Computed values

Crystal	Space group	Case	Theory	Remark	Electron effective mass m* [m0]	observed
trigonal TiSiC₂	P3m1	(0001) biaxial strain, ε = -1.5%	optB88-vdW	doubtful	0.95	-
tetragonal NaBiHf₂O₆	P4/mmm	-	GGA-PBEsol	-	0.41	-
orthorhombic Ba₂ScNbO₆	Pmm2	(010) biaxial strain, ε = +2.4%	rev-vdW-DF2	doubtful	1.09	-
GeTiO4	Cmmm	-	GGA-PBE	-	0.52	-
zinc-blende GaN	F-43m	-	TPSS	-	0.14	electron mass = 0.15 m_e (zincblende)
SnSi3O8	P2/m	+1.6% biaxial strain in the (001) plane, other dimensions held	GGA-PBE	-	0.39	-
Sc2In2AlN5	I4mm	-	GGA-PBE	doubtful: the gap is so narrow that the bands may be inverted	0.28	-
monoclinic In₂GeHfO₇	Cm	-	GGA-PBEsol	-	0.36	-
delafossite ScCuO2	R-3m	at 1.5 GPa	r2SCAN meta-GGA	-	0.69	-
Sc3InN4	C2/m	-	DFT-LDA	-	0.48	-
HfZrTiSiO8	P2	+1% biaxial strain in the (100) plane	r2SCAN meta-GGA	doubtful	1.21	-
Zr2N2ClBr	Pmm2	-	PBE+D3(BJ)	doubtful	0.49	-
hexagonal InGaS₂	P6₃mc	-	PBE+D3	-	0.16	-
HgZnS2	P3m1	-1% biaxial strain in the (11-20) plane	GGA-PBEsol	-	0.07	-
monoclinic MgZn₂O₃	Cm	(100) biaxial strain, ε = +2.4%	r2SCAN meta-GGA	-	0.25	-
tetragonal CsScCl₄	P4₂/nmc	(001) biaxial strain, ε = -2%	rev-vdW-DF2	doubtful	2.30	-